First-principles data

HSE06 predicts that a (11-20) slab of hexagonal Sc4InSnC2 in P-6m2 (film 5.0 angstroms in thickness) (remark: doubtful: it includes the strain energy of another functional's geometry) has a surface energy γ of 1.61 J/m². GGA-PBEsol predicts that the neutral tungsten vacancy in tetragonal W4Cr5 in I4/mmm (supercell size: 27 atoms, chemical potential limit: Cr-rich) has a formation energy E_f of 3.39 eV. WC gives a (110) slab of monoclinic RbHgBr3 in C2/m (film 8.3 angstroms in thickness) a valence band maximum below the vacuum level of 6.62 eV. LDA gives a neutral Ca-on-Ag antisite (next to 5 Ag, 3 Ca and 4 Zn) in Ca2Ag5Zn5 in Pmmm (24-atom cell) a near-Fermi-level density of states (DOS, window half-width ≈ 0.4 eV) of 0.426 states/eV per atom. HSE06 predicts that a (110) slab of tetragonal Ta2Ru3IrAl2 in P4mm (film 8.7 angstroms in thickness) has a near-Fermi-level density of states (DOS, window half-width ≈ 0.2 eV) of 0.327 states/eV per atom. HISS predicts that a (110) slab of monoclinic HfV2O6 in C2/m (film 12.9 angstroms in thickness) has a valence band maximum below the vacuum level of 7.77 eV. GGA-PBEsol predicts that a (110) slab of tetragonal Zr2FeIn in P4/mmm (film 11.1 angstroms in thickness) has a surface energy γ of 1.52 J/m². rev-vdW-DF2 predicts that Bi substituting for Se (site 2 of 2) in Cu2Al2Se3Te in C2 (1 in 12) has a calculated widest gap in the density of states around EF of 0.520 eV and a calculated electronic gap between occupied and empty levels of 0.000 eV. r²SCAN+D3(BJ) gives a (10-10) slab of hexagonal ZrTa2 in P6_3/mmc (film 14.4 angstroms in thickness) a surface energy γ of 2.48 J/m². GGA-PBEsol gives neutral interstitial copper in monoclinic CuZnP2O7 in C2 (periodic cell with 33 atoms) a cell spin magnetic moment of 2 Bohr magnetons and a maximum local spin moment of 0.464 Bohr magnetons. PET-OMat-S (machine-learned potential) gives the (11-20) surface of Ta2W in P-3m1 (9.1 Å film) a surface energy γ of 2.55 J/m². GGA-PBEsol predicts that Ru8CoRhNi6 in Cm has a near-Fermi-level density of states (DOS, window half-width ≈ 0.4 eV) of 1.337 states/eV per atom, a spin polarisation in the vicinity of the Fermi level of -0.11 %, a maximum local spin moment of 0.938 Bohr magnetons and an alloy formation enthalpy from the Imm2 parent compounds Ru4RhNi3 and Ru4CoNi3 of 0.653 meV/atom. GGA-PBEsol gives a neutral Bi vacancy (site 3 of 3) in Sc3Bi2Se in C2/m (36-atom cell, from the pure elements) a formation energy E_f of 2.58 eV. SevenNet-0 (machine-learned potential) predicts that Y3IrCu2Al3 in P-62m has a formation energy of -0.63 eV/atom. r²SCAN predicts that ScPd2Ga in P63/mmc has a lattice constant a of 4.278 angstrom, a c-axis lattice parameter of 8.562 angstrom, a density of 8.016 g/cm^3, a mean distance to the closest neighbouring atom of 2.643 angstrom and a minimum interatomic distance of 2.575 angstrom. r²SCAN gives the (001) surface of Ni2Cu in C2/c (6.1 Å film) a work function Φ of 4.89 eV. GGA-PBEsol predicts that a (010) slab of orthorhombic ZrMoN2 in Pnma (film 7.6 angstroms in thickness) has a near-Fermi-level density of states (DOS, window half-width ≈ 0.2 eV) of 0.448 states/eV per atom. GGA-PBEsol predicts that a (010) slab of orthorhombic La5FeAg2 in Pbam (film 12.2 angstroms in thickness) has a surface energy γ of 0.77 J/m². r²SCAN+SOC gives the (110) surface of TiWN in I41md (7.4 Å film) a calculated VBM–CBM gap of 0.00 eV. r²SCAN gives Ti substituting for Hf (12-fold site) in Hf3Ni7 in P-1 (16.7% Ti) a lattice constant a of 6.396 angstrom, a lattice parameter b of 6.474 angstrom, a c-axis lattice parameter of 7.612 angstrom, a ⟨dNN⟩ (dopant site, 12-fold coordination) of 2.648 angstrom and a volume change per atom of -1.703 %. LAK predicts that a (110) slab of rock-salt ZnO (film 9.1 angstroms in thickness) has a calculated VBM–CBM gap of 0.54 eV. When bulk ZnO (phase not stated) is measured, the band gap is 3.25 eV (host of activated phosphor). GGA-PBEsol predicts that trigonal Mg3AuAg2 in P-3m1 has a near-Fermi-level density of states (DOS, window half-width ≈ 0.4 eV) of 0.266 states/eV per atom. GGA-PBEsol gives a (100) slab of monoclinic Fe6Ga2Al in C2/m (film 3.9 angstroms in thickness) (remark: doubtful: the cells may differ in a second way, such as a distortion that only some of them made, so their differences needn't come from the stated change) a work function Φ of 3.82 eV. PET-OMAD-S (machine-learned potential) predicts that a germanium atom occupying a copper lattice site in B2 PdCu (substituted fraction x = 1/16) has a substitutional energy of -1.93 eV.